Calculated properties

* tetragonal Nb₄Rh₅As₅ (I-4): r²SCAN conduction-band effective mass parallel to the ab plane 0.91 m_0, me*[001] 0.35 m_0
* triclinic C₃₀H₃₀N₂O₁₆Tm₂ (P-1): r2SCAN+rVV10 (remark: 4f levels left out) computed minimum direct band gap 3.49 eV
* rhombohedral Sc₄CoNi₂Ir (R-3m): r²SCAN (remark: metallic, and in good metals electrons carry most of the heat) bulk/shear modulus ratio 1.87, longitudinal sound velocity vL 5.39 km s⁻¹, transverse speed of sound 3.01 km s⁻¹, average acoustic velocity 3.36 km s⁻¹, Debye temperature θD 396 K, κL,min 1.0 W/(m·K)
* monoclinic CsEu(CO₃)₂ (C2/c): r²SCAN mean Cs Bader volume 33.3 Å^3, mean Eu Bader volume 15.4 Å^3, mean C Bader volume 3.1 Å^3, mean O Bader volume 15.8 Å^3
* HfTi4Os (C2/m): r²SCAN unscreened plasma frequency 2.57 eV, r.m.s. Fermi speed 2.39 ×10⁵ m/s, resistivity–mean free path product (ρλ) 20.2 ×10⁻¹⁶ Ω m², min. plasma freq. 2.40 eV, highest plasma frequency ωp in any direction 2.74 eV, ρλ along the most favorable axis 17.8 ×10⁻¹⁶ Ω m²
* tetragonal Lu₃Ru₂Hg (P4/mmm): r²SCAN DOS at EF 0.55 per eV per atom
* Pd2SbO6 (P42/mnm): r²SCAN average interband dielectric loss factor ε″ over the 800–2500 nm band 13
* trigonal LiGeSbSe₃ (P3m1): r²SCAN number of electrons in occupied 4p states per Se atom 4.6, VBM-referenced center of mass of the occupied Se 4p partial DOS -2.91 eV
* tetragonal Rh₅Ir₂Zn (I4/mmm): r²SCAN elastic shear modulus 138 GPa, Young's modulus E 354 GPa, lateral contraction ratio ν 0.28, density 14.5 g/cc, bulk modulus B 270 GPa, universal anisotropic index 0.25
* beta-Rb₂C₂O₄: r2SCAN shifted to the HSE06 gap n (E ∥ a, λ = 589 nm) 1.67, real part of the refractive index for E ∥ b at 589 nm 1.61, refractive index for 589 nm light polarised parallel to the c-axis 1.47
* KNaOsO4 (I-4): r²SCAN minimum osmium–oxygen bond distance d_min 1.77 Å, minimum sodium–oxygen bond distance d_min 2.29 Å, minimum potassium–oxygen bond distance d_min 2.80 Å
* monoclinic Ba₅Sb₈S₁₇ (C2/c): r2SCAN+rVV10 DOS effective mass md* of the conduction band 2.7 m_0, conduction band effective density of states Nc at room temperature 1.1e+20 cm^-3, E_CB2 − E_CB1 0.00 eV, hole effective mass mh* 2.4 m_0, DOS effective mass m*_DOS (holes) 3.5 m_0, NV (300 K) 1.6e+20 cm^-3
* tetragonal SrYS₂ (P4/mmm): r²SCAN interband contribution to ε2 at 3 eV 0.33, interband contribution to ε2 at 5 eV 4.8
* cubic La₄NiZn (F-43m): r²SCAN lightness (L*) 85, a* value -1, b* 6, chroma C* 6
* low-temperature tetragonal La₂NiO₄: r2SCAN+U effective mass of holes in the a–b plane 0.75 m_0
* triclinic Zr₃CrMn₈ (P1): r²SCAN Fermi-level DOS projected onto Zr 4d orbitals (per eV per Zr atom) 0.68, Fermi-level DOS projected onto Cr 3d orbitals (per eV per Cr atom) 0.49, Fermi-level DOS projected onto Mn 3d orbitals (per eV per Mn atom) 0.51
* cubic Be₃Mn₄Si₃O₁₂Se (P-43n): r2SCAN+U average QTAIM charge of Be 1.77 e, average QTAIM charge of Mn 1.46 e, average QTAIM charge of Si 3.32 e, average QTAIM charge of O -1.66 e, average QTAIM charge of Se -1.21 e
* Ba6RhPd2Au (R3): r²SCAN volume scaling exponent of the magnetic moment -3.09, bulk modulus B 21.0 GPa
* Nb2SeS3 (R-3m): r2SCAN+rVV10 interband contribution to ε2 at 3 eV 3.0, interband contribution to ε2 at 5 eV 11
* triclinic KCeCu₂Cl₈ (P-1): r2SCAN+U number of electrons in occupied 3p states per K atom 6.0, VBM-referenced center of mass of the occupied K 3p partial DOS -12.77 eV, number of electrons in occupied 5d states per Ce atom 2.0, number of electrons in occupied 4f states per Ce atom 0.9, VBM-referenced center of mass of the occupied Ce 4f partial DOS -1.87 eV, number of electrons in occupied 3d states per Cu atom 9.5
* tetragonal Hf₂TiNi₉ (P4/mmm): r²SCAN Fermi-level DOS projected onto Hf 5d orbitals (per eV per Hf atom) 0.057, Fermi-level DOS projected onto Ti 3d orbitals (per eV per Ti atom) 0.36, Fermi-level DOS projected onto Ni 3d orbitals (per eV per Ni atom) 0.070
* monoclinic RbCuZrTe₃ (P2₁/m): r2SCAN+rVV10 mean Rb Bader volume 29.0 Å^3, mean Cu Bader volume 15.6 Å^3, mean Zr Bader volume 14.9 Å^3, mean Te Bader volume 42.4 Å^3
* tetragonal Nb₄ZnGa (P4/mcc): r²SCAN DOS at EF 0.66 per eV per atom
* LiTl2RuCl6 (P-3m1): r2SCAN+rVV10 average QTAIM charge of Li 0.90 e, average QTAIM charge of Tl 0.80 e, average QTAIM charge of Ru 1.17 e, average QTAIM charge of Cl -0.61 e
* hexagonal BaGdZn₃GaO₇ (P6₃mc): r2SCAN shifted to the HSE06 gap RI (long-wavelength limit) 1.88, electronic part of the relative permittivity (εel) 3.54, n at 589 nm 1.92, double refraction at long wavelengths 0.007, Δn(589 nm) 0.006, Abbe number Vd 33
* tetragonal ZrIr₂In₇ (I4/mmm): r²SCAN resistivity–mean free path product along the worst axis 33.2 ×10⁻¹⁶ Ω m²
* ScNb2Mn9 (C2/m): r²SCAN elastic shear modulus 75.7 GPa, Young's modulus E 173 GPa, lateral contraction ratio ν 0.14, density 6.65 g/cc, bulk modulus B 79.6 GPa, universal anisotropic index 0.15
* Ca2Pd4BiSb3 (P-4m2), 121Sb Mössbauer spectrum: r²SCAN site-averaged isomer shift δIS (rel. to InSb) 0.91 mm/s
* HfFeGa (Amm2): r²SCAN E_form -0.38 eV/atom
* orthorhombic ScRuGe (Pnma): r²SCAN intensity reflection coefficient at 450 nm 46 %, intensity reflection coefficient at 550 nm 50 %, intensity reflection coefficient at 633 nm 50 %, intensity reflection coefficient at 650 nm 50 %
* cubic VRuRhGa (F-43m): r²SCAN Js 0.22 T, spin polarization at the Fermi level 94 %
* monoclinic Na₃Cd₂PaS₆ (C2/m): r²SCAN E_form -1.39 eV/atom